a (010)-oriented marcasite-type cobalt diselenide surface (8.6-Å-thick slab) was studied in LDA, where its work function Φ equals 5.36 eV.
Within BEEF-vdW, a (100)-oriented MgHfZn surface (P4/nmm, no. 129) (4.8-Å-thick slab) is found to have a work function Φ of 3.65 eV.
Within PBEsol, a (001)-oriented Nb4CrN5 surface (I4/m, no. 87) (6.5-Å-thick slab) is found to have a work function Φ of 3.58 eV.
Within r2SCAN+rVV10, the (101) surface of VRh (P4/mmm) (10.8 Å film) (remark: doubtful: the cells may differ in a second way, such as a distortion that only some of them made, so their differences needn't come from the stated change) is found to have a work function Φ of 4.60 eV.
Within r²SCAN, a (110)-oriented CaZn surface (Pm-3m, no. 221) (20.4-Å-thick slab) is found to have a work function Φ of 3.06 eV.
The (010) surface of La3Rh2In3 (C2/m) (9.6 Å film) was studied in PBEsol, where its work function Φ equals 3.51 eV.
Within PBEsol, a (10-10)-oriented Ca3Mg4Y2 surface (P-3m1, no. 164) (9.5-Å-thick slab) is found to have a work function Φ of 2.99 eV.
Within PBEsol, a (10-10)-oriented HgBi2 surface (P-3m1, no. 164) (7.8-Å-thick slab) (remark: doubtful) is found to have a work function Φ of 4.03 eV.
a (100)-oriented Mo3Al8 surface (C2/m, no. 12) (13.5-Å-thick slab) was studied in MGGAC, where its work function Φ equals 4.11 eV.
Within HSE06, a (101)-oriented Y6In3O2 surface (I4/mmm, no. 139) (9.1-Å-thick slab) is found to have a work function Φ of 2.66 eV.
Within GAM, a sheet of Hf3SnSe6Te2 (remark: doubtful) is found to have a work function Φ of 5.19 eV.
A (10-10) film of Pd4Cu3Ga2 (about 7 Å thick, orientation given in the ordered crystal's axes, with manganese in place of the outermost copper) was studied in HISS, where its work function Φ equals 4.27 eV.
The (0001) surface of Mn2Ga2Sn (P-3m1) (9.9 Å film) was studied in LDA, where its work function Φ equals 4.74 eV.
Within HISS, a (100)-oriented Rh3GeBi2 surface (Cmc2_1, no. 36) (17.4-Å-thick slab) is found to have a work function Φ of 4.51 eV.
a (110)-oriented inverse Heusler Mn2FeGa surface (F-43m, no. 216) (6.0-Å-thick slab) was studied in BEEF-vdW (remark: doubtful), where its work function Φ equals 4.72 eV.
Within HISS, a (100)-oriented Pt8PdAl2 surface (C2/m, no. 12) (13.3-Å-thick slab) is found to have a work function Φ of 4.94 eV.
a (101)-oriented Zr5Te4 surface (I4/m, no. 87) (3.6-Å-thick slab) was studied in r²SCAN, where its work function Φ equals 4.09 eV.
Within HISS, a (100)-oriented SrAu3Sn2 surface (C2/m, no. 12) (8.3-Å-thick slab) is found to have a work function Φ of 4.04 eV.
a (110)-oriented NiSn6Bi surface (C2/m, no. 12) (10.3-Å-thick slab) was studied in r²SCAN, where its work function Φ equals 4.26 eV.
Within PBEsol, a (101)-oriented MgLa2Cu2 surface (P4/mbm, no. 127) (7.0-Å-thick slab) is found to have a work function Φ of 2.95 eV.
Within PBEsol, a (101) film of Sc5Pd4Al (thickness ≈ 10 Å, indexed as {510} in the underlying cubic cell, Ni substituted for the outermost Pd) is found to have a work function Φ of 3.78 eV.
Within HSE06, a (0001) film of NbNi3 (slab thickness of about 13 Å) is found to have a work function Φ of 4.96 eV.
Within BEEF-vdW, a (100) film of Pt2Pd2Sn (thickness ≈ 9 Å, indexed as {100} in the underlying tetragonal cell, Co substituted for the outermost Pd) is found to have a work function Φ of 4.83 eV.
A (110) film of PdSn (about 10 Å thick, with Ge for the outermost Sn) was studied in r²SCAN, where its work function Φ equals 4.44 eV.